Computed values

cubic Mn3Fe8Si5 in Pm-3m by r²SCAN → bulk modulus B 236 GPa
tetragonal Fe2Pt (118) in I4_1/amd by r²SCAN → electron work function 4.8 eV
2H-WSe2 in P63/mmc, temperature: 300, carriers: holes, doping: 19 by phonons at Γ and the response to a field (r2SCAN+rVV10) → static dielectric constant ε_s (AMSET input) 11.8, effective polar phonon energy 33 meV
BaPd(SeO3)2 in C2/c by r2SCAN+rVV10 → ΔE_f -1.4 eV per atom
orthorhombic HfCoAs (112) in Pnma, nonmagnetic calculation by r²SCAN → electron work function 4.2 eV
rhombohedral Mn5Al8 by r²SCAN → ΔE_f -0.2 eV per atom; vs expt.: formation enthalpy = -40.8 kcal/mol, or -0.136 eV/atom (298 K)
UTaC2 in R-3m by r2SCAN+rVV10 → volume 13 Å³/atom
orthorhombic HfTiTa2B4 in Pmm2 by r²SCAN → total magnetic moment per atom 0.0 Bohr magnetons per atom